1. ordered Mg0.5Cd0.5Te (R3m, #160): HISS calculated max. energy gap near E_F 2.433 eV, calculated highest occupied to lowest unoccupied eigenvalue gap 2.433 eV
2. YCu4Ga (Cmmm, #65): mBEEF near-Fermi-level density of states (DOS, window half-width ≈ 0.4 eV) 0.456 states/eV per atom
3. Zr2GaC (R-3m), (11-20) surface, 9.9 Å film: GGA-PBEsol near-Fermi-level density of states (DOS, window half-width ≈ 0.2 eV) 0.650 states/eV per atom
4. Mo2Zn9Al3 (P-3m1, #164): PBEsol+DMFT largest long-lived d-shell local moment in the paramagnetic state 0.064 μ_B, largest unscreened (instantaneous) d-shell local moment 1.700 μ_B